DFT results

| Crystal | Case | Functional | Remark | F passivation (binding) energy vs. interstitial F at 4.7 Å depth in amorphous Si3N4, EF − EV = Eg/2 in GaN, positive if bound [eV] | Eb,F (positive if bound) w.r.t. interstitial F 4.7 Å into amorphous Si3N4 at EF = EC(GaN) [eV] |
|---|---|---|---|---|---|
| an N dangling bond (backed by two Si) with added F near the interface of Si3N4 on the polar faces of GaN | 1.8 Å into the amorphous Si3N4 from interface 2, the N face, (000-1), of GaN against Si3N4 | r2SCAN meta-GGA | one site in one model; the site was built around H, so may be tight; a lower structure may be missing; the passivant doesn't stay bonded at the defect; the defect moves or rebonds away from this site; not checked against measurements | 0.31 | 0.20 |